Computed values

r²SCAN run on 4H-SiC (No. 186), gallium at the silicon position paired with oxygen at the carbon position, most favourable atomic arrangement for each defect charge (remark: not checked against measurements) finished: lowest principal value of the defect elastic dipole, q = -1, Fermi energy at the valence-band maximum (expansion positive) = -1.9 eV, intermediate principal value of the force dipole tensor (elastic dipole, positive for dilation of the crystal) in the -1 charge state, EF at the valence band top = 9.1 eV, largest eigenvalue of the defect force-dipole tensor at charge -1, with the Fermi level at the valence band edge (positive when the defect expands the lattice) = 21.3 eV
r²SCAN run on wurtzite GaN (No. 186), cadmium at the gallium position paired with the gallium self-interstitial, most favourable atomic arrangement for each defect charge (remark: not checked against measurements) finished: lowest principal value of the defect elastic dipole, q = +2, Fermi energy at the valence-band maximum (expansion positive) = 25.4 eV, intermediate principal value of the force dipole tensor (elastic dipole, positive for dilation of the crystal) in the +2 charge state, EF at the valence band top = 26.7 eV, largest eigenvalue of the defect force-dipole tensor at charge +2, with the Fermi level at the valence band edge (positive when the defect expands the lattice) = 28.4 eV
HSE06 run on α-quartz SiO2, carbon at the oxygen position paired with sulfur at the oxygen position, most favourable atomic arrangement for each defect charge (remark: not checked against measurements) finished: lowest principal elastic dipole moment at charge 0 (positive sign: defect expands the lattice) = -4.7 eV, middle principal value of the elastic dipole tensor Pij at q = 0 (positive = expands the crystal) = 4.3 eV, highest principal component of the elastic dipole tensor, P_max (charge state 0, positive for expansion of the host) = 5.6 eV
PBEsol run on θ-Al2O3 (C2/m), interstitial Pt, in the lowest form on its migration path (remark: not checked against measurements) finished: lowest principal elastic dipole moment at charge 0 (positive sign: defect expands the lattice) = 15.6 eV, middle principal value of the elastic dipole tensor Pij at q = 0 (positive = expands the crystal) = 23.7 eV, highest principal component of the elastic dipole tensor, P_max (charge state 0, positive for expansion of the host) = 30.3 eV
DD-r2SCAN run on monoclinic HfO2 (P21/c), Ba on Hf's site next to interstitial Cu, in its lowest form at each charge (remark: not checked against measurements) finished: lowest principal value of the defect elastic dipole, q = -1, Fermi energy at the valence-band maximum (expansion positive) = 20.9 eV, intermediate principal value of the force dipole tensor (elastic dipole, positive for dilation of the crystal) in the -1 charge state, EF at the valence band top = 32.3 eV, largest eigenvalue of the defect force-dipole tensor at charge -1, with the Fermi level at the valence band edge (positive when the defect expands the lattice) = 44.4 eV
HSE06 run on diamond cubic Si, aluminum on a lattice site paired with zinc on a lattice site, most favourable atomic arrangement for each defect charge finished: lowest principal elastic dipole moment at charge 0 (positive sign: defect expands the lattice) = -1.5 eV, middle principal value of the elastic dipole tensor Pij at q = 0 (positive = expands the crystal) = 6.2 eV, highest principal component of the elastic dipole tensor, P_max (charge state 0, positive for expansion of the host) = 12.7 eV
DD-r2SCAN run on Si2N2O (Cmc21), N on O's site next to O on N's site, in its lowest form at each charge (remark: the supercell may bias an open shell's anisotropy; not checked against measurements) finished: lowest principal value of the defect elastic dipole, q = +1, Fermi energy at the valence-band maximum (expansion positive) = -4.4 eV, intermediate principal value of the force dipole tensor (elastic dipole, positive for dilation of the crystal) in the +1 charge state, EF at the valence band top = -2.1 eV, largest eigenvalue of the defect force-dipole tensor at charge +1, with the Fermi level at the valence band edge (positive when the defect expands the lattice) = 1.9 eV